Simulation summary

With PBEsol on rescaled r²SCAN geometries, we obtain for cleavage along a (111) plane doped with Re at Al sites in Al (Fm3̄m, No. 225) (3.63 Re atoms/nm² (1 per 4 primitive surface cells), charge-neutral supercell, cleaved between atomic layers 2.30 Å apart) (remark: the same calculation in r2SCAN missed its lab check) an E_seg per Re atom (bulk → relaxed cleavage surface, negative values weaken cohesion) of 0.71 eV and a relative shift of the relaxed separation work from the pure-crystal value of 20.8 %.